Computed values

crystal  system  functional  remark  result
clean Ge(001)-(2×1) surface  reaction Si3H8(g) → Si3H7* + H* (dissociative adsorption) at neighbouring atoms of two dimers in one row (bare Ge and bare Ge), 2.56 nm² slab cell  HSE06-D3(BJ)//r2SCAN+rVV10  not checked against measurements  energy of adsorption before reaction, with negative values for bound states -1.09 eV; reaction energy ΔE, separated reactants → product -2.01 eV
clean GaAs(001)-c(4×4)α  reaction AsH2C(CH3)3(g) → AsHC(CH3)3* + H* (dissociative adsorption; AsHC(CH3)3 goes to the Ga atom and H to the As atom) at the two atoms of one dimer (bare Ga and bare As), the dimer is the middle one of its block, 1.28 nm² cell  rev-vdW-DF2//r2SCAN+rVV10  not checked against measurements  energy of adsorption before reaction, with negative values for bound states -0.91 eV; reaction energy ΔE, separated reactants → product -0.69 eV
bare InAs(111)B-(2×2)  reaction PH3(g) → PH2* + H* (dissociative adsorption) at two atoms of one trimer (bare As and bare As), 1.92 nm² slab cell  HSE06-D3(BJ)//r2SCAN+rVV10  not checked against measurements  energy of adsorption before reaction, with negative values for bound states -0.46 eV
fluorinated α-Al₂O₃(0001) with 10.2 F/nm²  ligand transfer F* + AlCl2(CH3) → Cl* + AlFCl(CH3), which hands Cl to a top Al atom (originally bonded to 2 O and 2 F), lateral cell area of 1.37 nm²  HSE06-D3(BJ)//r2SCAN+rVV10  not checked against measurements; the starting site has a lower form  energy of adsorption before the reaction step (negative if bound) -1.69 eV; reaction energy from the separated reactants to the separated products -0.09 eV; E(adsorbed products) − E(separated reactants) -1.40 eV; E_des(product) 1.32 eV
Si(111), with one H on each top Si atom  etch step H(g) → H (on the site's neighbour Si), with none of the surface's bonds parted (the first reaction of H• near the Ge-Si back bond of (*Si)GeH2(OH)), 1.15 nm² cell  RPBE//r2SCAN+rVV10  not checked against measurements  energy change on adsorption of the intact reactant (negative if bound) 0.07 eV; ΔE (separated reactants → product) -0.56 eV
hydroxylated hexagonal La₂O₃(0001) at a coverage of 10.0 OH per nm²  reaction O-H* + ZrCl4 → O-ZrCl3* + HCl (first ligand exchange), 1.20 nm² slab cell  rev-vdW-DF2//r2SCAN+rVV10  not checked against measurements; a more strongly bound state lies off this path; other bonds change too  energy of adsorption before reaction, with negative values for bound states -3.22 eV
α-cristobalite SiO₂(101) surface with 4.9 single silanols/nm²  etch step (*O)3Si(NH2) + H2O(g) → (*O)2Si(NH2)(OH) + *OH (H2O breaking the Si-O back bond), periodic slab with a lateral area of 1.63 nm²  rev-vdW-DF2//r2SCAN+rVV10  not checked against measurements  energy change on adsorption of the intact reactant (negative if bound) -0.70 eV
clean (110) surface of GaAs  reaction Ga(CH3)3(g) → Ga(CH3)2* + CH3* (dissociative adsorption; Ga(CH3)2 goes to the P atom and CH3 to the Ga atom) at two bonded surface atoms (bare Ga and bare P), 1.35 nm² slab cell  HSE06-D3(BJ)//r2SCAN+rVV10  not checked against measurements  energy of adsorption before reaction, with negative values for bound states -1.25 eV; reaction energy ΔE, separated reactants → product -1.80 eV